formula, symmetry, theory, result
FLaSe, "P6₃/mmc, No. 194", r2SCAN meta-GGA, formation energy relative to the convex hull 0.0 meV atom⁻¹; cohesive energy of the solid 5.79 eV atom⁻¹; density 6.18 g cm⁻³
Ga₄Mg₂Zn₅, "Immm, No. 71", r2SCAN meta-GGA, DOS at the Fermi level 0.27 per eV per atom